Computed values

## SbNbC₂, 2D form, bilayer, 180° twist, Sb on top of Sb
PBE+D3(BJ) results
remark: doubtful
electron affinity: 5.46 eV

## Au₂Cu₂In₃Sn (space group Pmm2)
r²SCAN+SOC results
remark: doubtful: it includes the strain energy of another functional's geometry
formation energy: -0.08 eV/atom

## HfSiC₂ (space group P6₃mc)
GGA-PBEsol results
formation energy: -0.06 eV/atom

## SnGe3TeSe2S (space group Pm), 1 + 1 superlattice
PBEsol0 results
computed band gap: 1.72 eV

## Co₂NiPtGe₂Si₂ (space group Pmm2), 1/1 superlattice
GGA-PBE results
largest spin moment on one atom: 0.495 μB

## ZnSiO₃ (space group C2/m)
revPBE results
electron effective mass: 0.31 m_e

## ordered Hf₀.₅Zr₀.₅Ge₀.₅Si₀.₅O₄ (space group P2), 2/2 superlattice
GGA-PBE results
hole mass (harmonic mean over directions): 1.552 m_e

## ordered Sn₀.₅Si₀.₂₅Ge₀.₂₅C (space group P4̄m2), 2/2 superlattice
WC results
volume: 13.4 Å³/atom